Calculated properties

## cyclo[CH2CH2CH2CH2CH2CH2CH2CH2]* on Si-terminated IrSi(011) (lattice axes b < a < c)
rev-vdW-DF2 results
ΔE_ZPE upon adsorption: -0.02 eV
q_ads (Bader): -0.03 e
work function change upon adsorption at one adsorbate per 1.57 nm²: -0.25 eV
ω_max of the adsorbate (harmonic): 2972 cm-1

## HI on Si-terminated tetragonal MoSi2(112)
rev-vdW-DF2 results
remark: some starts fell apart, so it may be short-lived
ΔE_ZPE upon adsorption: 0.03 eV
q_ads (Bader): -0.03 e
work function change upon adsorption at one adsorbate per 1.24 nm²: -0.13 eV
ω_max of the adsorbate (harmonic): 2094 cm-1

## AlF3 adsorbed on Al/Co-terminated CoAl(110)
rev-vdW-DF2 results
ΔE_ZPE upon adsorption: 0.02 eV
q_ads (Bader): -0.40 e
work function change upon adsorption at one adsorbate per 0.91 nm²: 0.78 eV
ω_max of the adsorbate (harmonic): 827 cm-1

## MoH2Cp2 adsorbed on Mo(321)
rev-vdW-DF2 results
ΔE_ZPE upon adsorption: -0.22 eV
q_ads (Bader): -1.51 e
work function change upon adsorption at one adsorbate per 1.67 nm²: -0.78 eV
ω_max of the adsorbate (harmonic): 3150 cm-1

## CH3CH(CH3)OH adsorbed on the silicon-terminated (021) face of the C49 polymorph of TiSi2 (a axis shortest, b axis longest)
rev-vdW-DF2 results
ΔE_ZPE upon adsorption: 0.03 eV
q_ads (Bader): -0.06 e
work function change upon adsorption at one adsorbate per 1.36 nm²: -0.80 eV
ω_max of the adsorbate (harmonic): 3274 cm-1

## C2H4(ads) on Rh(111)
rev-vdW-DF2 results
ΔE_ZPE upon adsorption: 0.05 eV
q_ads (Bader): -0.03 e
work function change upon adsorption at one adsorbate per 1.01 nm²: -0.49 eV
ω_max of the adsorbate (harmonic): 3083 cm-1

## CO2(ads) on Ru(10-11)
rev-vdW-DF2 results
ΔE_ZPE upon adsorption: -0.02 eV
q_ads (Bader): -1.00 e
work function change upon adsorption at one adsorbate per 0.93 nm²: 0.25 eV
ω_max of the adsorbate (harmonic): 1254 cm-1

## MoBr3 adsorbate on Mo3Si(110), Si-terminated
rev-vdW-DF2 results
ΔE_ZPE upon adsorption: 0.02 eV
q_ads (Bader): -0.78 e
work function change upon adsorption at one adsorbate per 1.35 nm²: 0.40 eV
ω_max of the adsorbate (harmonic): 241 cm-1